According to HSE06, BiP2Y3 in P-3m1 (at 4 GPa) has a DOS within ~0.4 eV of EF of 0.176 states/eV per atom.
At the optB88-vdW level, Bi2In in P6/mmm (+1.6% uniaxial strain along [1-100]) shows a V/N of 33.4 Å³/atom.